compound & case & method & remark & result \\
\hline
H atom transfer from adsorbed CH3OH to the Al-terminated Al3Ti(110) surface, leaving CH2OH* & - & r²SCAN+rVV10//rev-vdW-DF2 & the same calculation in rev-vdW-DF2 missed its lab check & barrier height from the adsorbed reactant to the transition state 1.74 eV; transition-state energy referenced to the vapor-phase reactant 0.96 eV \\
reaction Ta(Cp)* → Ta* + (Cp)* on Al-terminated Al3Ta(110) & - & rev-vdW-DF2 & this method missed its lab check & barrier height from the adsorbed reactant to the transition state 2.62 eV \\
the reaction Al(iPr-amd)I2* → AlI2* + iPr-amd* on Al-terminated θ-CuAl2(001) & iPr-amd: N,N'-diisopropylacetamidinate & optB88-vdW//rev-vdW-DF2 & the same calculation in rev-vdW-DF2 missed its lab check; the saddle has no imaginary mode on a rigid slab; the surface itself rearranges; further bonds break past the saddle & barrier height from the adsorbed reactant to the transition state 1.16 eV; transition-state energy referenced to the vapor-phase reactant -0.31 eV \\
SiH2N(CH3)2 dissociation into N(CH3)2 and SiH2 on the Si-terminated (011) surface of IrSi (lattice axes b < a < c) & - & rev-vdW-DF2 & this method missed its lab check & barrier height from the adsorbed reactant to the transition state 0.54 eV \\